DFT results

- CdCs2GeTe4 [I-42m, No. 121]: SCAN direction-averaged hole mass mh (harmonic mean) 0.578 mₑ
- C38H40Cl6N6O2S2 [P-1, No. 2], at 0.5 GPa: mBEEF direction-averaged hole mass mh (harmonic mean) 0.960 mₑ